Computed values

formula  case  functional  remark  energy relative to rutile [meV per formula unit]
α-PbO2-type TiO2 with 1 Y and 1 Sb both substituting for Ti per 8 formula units  most stable of the configurations tested, unstressed  HSE06 on r2SCAN+rVV10 geometries  the same calculation in r2SCAN+rVV10 missed its lab check; these methods wrongly put other TiO2 phases below rutile; the α-PbO2-type cell's phonons weren't tested  -39.5